First-principles data

At the optB88-vdW//rev-vdW-DF2 level, the reaction chd* → cyclo[CH2CHCHCHCHCH]* + H* on Ru(0001) precovered with 0.6 cymene per nm² (1.59 nm² cell, chd: 1,3-cyclohexadiene, cymene: p-cymene) (remark: the same calculation in rev-vdW-DF2 missed its lab check on clean surfaces' barriers; any barrier to entering the layer is left out) shows an ETS − E(gas-phase reactant) of -1.99 eV.
According to RPBE//rev-vdW-DF2, the reaction Zr(CH3)2Cp2* → Zr(cyclo[CCHCHCHCH])(CH3)2(Cp)* + H* on Al-terminated D023-ZrAl3(110) has an ETS − E(gas-phase reactant) of 1.33 eV.